At the r2SCAN level, In$_4$N$_3$As (P3m1, no. 156) (-1.2% uniaxial strain along [0001]) shows a calculated band gap of 0.00 eV.
At the r2SCAN+SOC level, Zr$_2$Sn (I4/mcm, no. 140) shows a formation energy of -0.51 eV/atom.